Calculated properties

When Mg₃N₃W(001) surface [Cmcm, No. 63] (4.4 Å thick film) is calculated with vdW-DF3-opt2 (remark: doubtful: the gap is so narrow that the bands may be crossed or inverted), the computed bandgap is 0.13 eV.

When Co₄Rh₄Ru [Cm, No. 8] is calculated with TM, the electronic density of states near the Fermi level (within about 0.4 eV) is 1.395 states/eV per atom, the spin polarization near the Fermi level is -10.15 % and the maximum spin magnetic moment on a single atom is 1.572 μB.

When Ir₃Si₂ [P3̄m1, No. 164] is calculated with PET-OMat-S (machine-learned potential), the average volume per atom is 14.5 Å³/atom.

When a (101̄0)-oriented slab of NbNi₂TiZn₂ (thickness ≈ 15 Å) is calculated with PBEsol, the electronic density of states near the Fermi level (within about 0.2 eV) is 0.750 states/eV per atom.

We ran MS-B86bl on an ultrathin sheet of Mn₂NbS₆ and found that its work function Φ is 5.39 eV.

When BrCl₆Cs₂Cu(100) surface [I4/mmm, No. 139] (3.7 Å thick film) is calculated with HSE06, the computed bandgap is 1.36 eV.

We ran r2SCAN+D3(BJ)-ATM on Hg substituting for B in K2LiBO3 [C2] (1 in 4) and found that its net μ_spin per cell is 1 μB and its maximum spin magnetic moment on a single atom is 0.623 μB.

We ran PBEsol on Cl₅Fr₂MoO [I4mm, No. 107] and found that its electron effective mass is 1.82 m_0.

We ran HSE06 on ordered Mg₀.₂₅Cd₀.₇₅S₀.₇₅Se₀.₂₅(010) surface [Cm, No. 8] (10.3 Å thick film) and found that its IP is 6.59 eV.

When a Vac_Se⁰ center (next to 3 Cd and 1 Mg) in Cd₄Mg₃S₄Se₃ [P1, No. 1] (28-atom supercell) is calculated with HSE06, the computed largest Eg near the Fermi energy is 2.072 eV and the computed energy of the lowest unoccupied state relative to the highest occupied state is 2.072 eV.

When a (010)-oriented slab of Sc₆SnZn₅ (parent-cubic {110} orientation, thickness of about 7 Å, with replacement of the outermost scandium by zirconium) is calculated with r2SCAN, the work function Φ is 3.86 eV.

When a Vac_Al⁰ center in AlCuGa₄ [I4/mcm, No. 140] (relative to the pure elements, supercell of 24 atoms) is calculated with PET-OMat-S (machine-learned potential), the energy of formation is 0.18 eV.

We ran r2SCAN on a Vac_O⁰ center (1-fold site) in FeKMo₂O₈ [P3̄m1, No. 164] (36-atom supercell) and found that its maximum spin magnetic moment on a single atom is 3.937 μB.

When Br₂Cl₄CsRbTe [I4̄m2, No. 119] is calculated with r2SCAN+SOC, the excess enthalpy over a mechanical mixture of I4/mmm Cs₂TeCl₄Br₂ and I4/mmm Rb₂TeCl₄Br₂ is 1.585 meV atom⁻¹.

When Ba₄CuPt₇ [P2/m, No. 10] (distant dopant pair) is calculated with PBEsol, the electronic density of states near the Fermi level (within about 0.4 eV) is 0.455 states/eV per atom and the pair association energy (negative favors association) is -0.024 eV.

We ran N12 on a Va_Ag⁰ center in AgF₆V [R3̄, No. 148] (32-atom supercell) and found that its net μ_spin per cell is 1 μB and its maximum spin magnetic moment on a single atom is 0.241 μB.